First-principles data

Q: What does PBEsol give for triclinic FePtCo2Mn4Pd4 (P1, #1) (2:2 superlattice) (remark: not the ground state)?
A: The spin polarisation near the Fermi level is -20.46 %.